Simulation summary

We ran DFT-LDA on CsCl-type MgRh (Pm-3m) and found that its density of states within about 0.2 eV of the Fermi energy is 0.663 states/eV per atom and its avg. Fermi velocity v_F is 5.722 10⁵ m/s.

When AuIn3 intermetallic (I4/mmm) is calculated with r²SCAN, the density of states within about 0.2 eV of the Fermi energy is 0.397 states/eV per atom and the avg. Fermi velocity v_F is 13.30 10⁵ m/s.

In the lab, Pd (Fm-3m) shows a Young's modulus of 123 GPa (polycrystal, 293 K) and a Poisson's ratio of 0.39 (296 K, annealed). In the lab, Pd (fcc, Fm-3m) shows a shear modulus of 43.6 GPa and a longitudinal speed of sound of 4540 m/s (293 K). We ran GGA-PBE on hexagonal close-packed palladium and found that its density of states within about 0.2 eV of the Fermi energy is 2.449 states/eV per atom, its avg. Fermi velocity v_F is 2.341 10⁵ m/s, its Hill shear modulus is 34.89 GPa, its VRH Young's modulus is 97.82 GPa, its ν_VRH is 0.402 and its polycrystalline longitudinal elastic wave velocity v_l is 4.303 km/s.

When Fe2CoPd intermetallic (P4/mmm) (under biaxial strain of -1.2% in the (001) plane) is calculated with GGA-PBE, the density of states within about 0.2 eV of the Fermi energy is 0.773 states/eV per atom, the avg. Fermi velocity v_F is 3.160 10⁵ m/s, the spin polarization around the Fermi energy is -61.28 %, the maximum local spin moment is 2.843 μB, the strain energy per atom is 2.228 meV atom⁻¹ and the average in-plane normal stress (+ tensile, − compressive) is -1.996 GPa.

We ran rev-vdW-DF2 on 1T-platinum ditelluride (+2% [0001] uniaxial strain) and found that its density of states within about 0.2 eV of the Fermi energy is 0.437 states/eV per atom, its avg. Fermi velocity v_F is 5.508 10⁵ m/s, its strain energy per atom is 1.156 meV atom⁻¹ and its axial stress under uniaxial loading (tensile positive) is 0.708 GPa.

When TaCoMo (P3m1) is calculated with SCAN, the density of states within about 0.2 eV of the Fermi energy is 0.927 states/eV per atom, the avg. Fermi velocity v_F is 3.984 10⁵ m/s, the spin polarization around the Fermi energy is 0.57 % and the maximum local spin moment is 1.958 μB.

When body-centered tetragonal elemental tin (I4/mmm) is calculated with r²SCAN, the density of states within about 0.2 eV of the Fermi energy is 0.518 states/eV per atom and the avg. Fermi velocity v_F is 16.01 10⁵ m/s.

When Mn6GaBi intermetallic (P-6m2) is calculated with GGA-PBEsol, the density of states within about 0.2 eV of the Fermi energy is 0.952 states/eV per atom, the spin polarization around the Fermi energy is -1.67 % and the maximum local spin moment is 1.994 μB.

We ran PBEsol+SOC on L12 ScGa3 and found that its density of states within about 0.2 eV of the Fermi energy is 0.410 states/eV per atom.

When cubic Laves phase CaRh2 (under an applied pressure of 10 GPa) is calculated with LAK, the density of states within about 0.2 eV of the Fermi energy is 0.928 states/eV per atom.

When CoCu intermetallic (P6_3/mmc) is calculated with DFT-LDA, the density of states within about 0.2 eV of the Fermi energy is 1.050 states/eV per atom, the avg. Fermi velocity v_F is 3.105 10⁵ m/s, the spin polarization around the Fermi energy is -61.71 % and the maximum local spin moment is 1.429 μB.

When ordered Si0.5Sn0.5 (Fm-3m) is calculated with GGA-PBEsol (remark: doubtful), the density of states within about 0.2 eV of the Fermi energy is 0.516 states/eV per atom.